- vapor-phase ligand metathesis of AlH(C$_{2}$H$_{5}$)$_{2}$ with SiH$_{4}$ giving AlH$_{2}$(C$_{2}$H$_{5}$) and SiH$_{3}$CH$_{2}$CH$_{3}$: ωB97X-D3(BJ) interatomic distance R(Al-H) of the newly created bond in the first product 1.59 Å, Mayer bond index for the Al-H bond formed in the first product 0.95, partial atomic charge (Hirshfeld) on Al in product 1 0.51 e, Si-C bond length in the second product (bond formed by the reaction) 1.87 Å, Mayer bond order between the newly bonded Si and C atoms in the second product 1.06, q$_{Hirshfeld}$(Si) in product 2 0.30 e
- the gas-phase ligand exchange AlH2Cl + SiH4 → AlH3 + SiH3Cl: ωB97X-D3(BJ) interatomic distance R(Al-H) of the newly created bond in the first product 1.59 Å, Mayer bond index for the Al-H bond formed in the first product 0.95, partial atomic charge (Hirshfeld) on Al in product 1 0.49 e, Si-Cl bond length in the second product (bond formed by the reaction) 2.05 Å, Mayer bond order between the newly bonded Si and Cl atoms in the second product 1.13, q$_{Hirshfeld}$(Si) in product 2 0.34 e